First-principles data

Crystal; Space group; Theory; Remark; Mixing enthalpy with respect to Imm2 MgIr₃ and Imm2 CdIr₃ [meV per atom]
orthorhombic Mg₂CdIr₉ intermetallic; Imm2; r²SCAN+rVV10; doubtful: it includes the strain energy of another functional's geometry; -4.799